Calculated properties

## Ba2LaRuO6 (No. 148)
MACE-MPA-0 (machine-learned potential) results
remark: not the ground state
elastic tensor component C44: 40.07 GPa
ν_VRH: 0.389
polycrystalline longitudinal sound velocity: 5.051 km s⁻¹
transverse wave speed cT in a polycrystalline solid: 2.152 km s⁻¹
ΘD (elastic): 286.7 K

## Cu5CrF8 (No. 166)
PBE+U results
magnetic moment per atom: 0.21 Bohr magnetons per atom

## NaTl-type LiCd (Fd-3m)
GGA-PBEsol results
density of states within about 0.2 eV of the Fermi energy: 0.322 states/eV per atom
avg. Fermi velocity vF: 10.48 10⁵ m/s

## wurtzite AlN, [11-20] axis strained uniaxially by +2%
GW (G₀W₀@PBE) results
calculated energy gap: 5.64 eV
experiment: unstrained AlN (hexagonal, P63mc): band gap 5.9 eV (293 K)

## Sc3InAlN5 (No. 107), under biaxial strain of +3% in the (110) plane
PET-MAD-S 1.6+D3(BJ) (machine-learned potential) results
V/N: 11.4 Å³ per atom

## Y2AlN3 (P63mc)
GGA-PBE results
V/N: 15.9 Å³ per atom

## NiSi2 (Fm-3m), -3% uniaxial strain along [001]
revPBE results
remark: without LO-TO splitting
ω_max(Γ): 350 cm^-1

## Cs4RuPtF12 (No. 164)
PW91 results
remark: doubtful: it includes the strain energy of another functional's geometry
formation energy: -2.46 eV per atom

## Na12Hg2CuAgO8 (No. 38)
GGA-PBE results
formation energy: -1.00 eV per atom

## spinel ZnIn2O4, [001] axis strained uniaxially by -2.4%
WC results
V/N: 12.8 Å³ per atom

## ZrTiPd2Sn2 (No. 115)
PET-MAD-S 1.6 (machine-learned potential) results
elastic tensor component C44: 60.61 GPa
ν_VRH: 0.300
polycrystalline longitudinal sound velocity: 4.916 km s⁻¹
transverse wave speed cT in a polycrystalline solid: 2.626 km s⁻¹
ΘD (elastic): 318.9 K

## BaSrZrGeO6 (No. 216)
MACE-MPA-0 (machine-learned potential) results
polycrystalline longitudinal sound velocity: 6.767 km s⁻¹
transverse wave speed cT in a polycrystalline solid: 3.916 km s⁻¹
ΘD (elastic): 546.1 K